* Si (Fd-3m), (110) surface, 19.2 Å slab, with a stepped cut in a cell of 7.69 × 10.88 Å, on one of the slab's two faces, for the Si atom 0.42 Å below the outermost atom: DFT (r2SCAN) Bader charge -0.23 e, shortest Si-Si distance 2.29 Å